DFT results

Within HSE, a Ge atom (bonded to 4 Ge at 2.39 to 2.43 Å; 2.0 Å into the Ge from the interface) in a stack of GeO2 on Ge(111) (remark: one small model of the interface) is found to have an intrinsic-atomic-orbital (IAO) charge of Ge (ground state) of -0.11 e. Within PBEsol on r²SCAN geometries, N_C at the (111) CTB in SiC (F4̄3m) (rotation-type twin, total supercell charge +1) (remark: not checked against measurements) is found to have a segregation energy (on the site nearest the fault plane, negative if bound, from the side of the polar fault on which the guest's energy is lower) of 0.041 eV and a segregation energy (on the lowest site near the fault, negative if bound, from the side of the polar fault on which the guest's energy is lower) of 0.015 eV. A Zn atom (bonded to 4 O; 3.50 Å from the defect) at interstitial H (charge -1; as a hydroxyl; nearest metals Ga at 2.4 Å, Zn at 2.5 Å, Ga at 2.7 Å, In at 2.9 Å and Zn at 3.0 Å) in a-InGaZnO₄ (low density, 5.53 g/cc) was studied in r²SCAN (remark: not checked against measurements; a learned potential made the glass; metals trap two of the electrons, and in HSE06 such forms are almost never as stable as charge +1; includes a lasting rearrangement of the glass; without the cell's charged background, about 0.2 eV higher per unit of positive charge; with the core hole its sign may differ), where its initial-state Zn 1s binding-energy shift (relative to its element's mean in the defect-free film) equals -0.06 eV and its initial-state Zn 1s binding-energy shift (relative to the same atom without the defect) equals -0.05 eV. Within r²SCAN ΔSCF on r²SCAN+rVV10 geometries, a C atom (in C4F4; bonded to 2 C, and to Ni and Al of the surface) of reacted hexafluorobutadiene (split into 2 × F (on Al) and C4F4 (on Al and Ni)) on clean NiAl(110) (coverage = 1.08/nm2) (remark: not checked against measurements; other products may be lower) is found to have a core-level C 1s binding-energy shift (relative to C bonded to 2 C and F in gaseous C4F6, after adding the adsorbate-free surface's work function) of -5.18 eV, an initial-state part of the C 1s shift (relative to C bonded to 2 C and F in gaseous C4F6, after adding the adsorbate-free surface's work function) of -2.01 eV and a final-state (screening) part of the C 1s shift (relative to C bonded to 2 C and F in gaseous C4F6, after adding the adsorbate-free surface's work function) of -3.17 eV.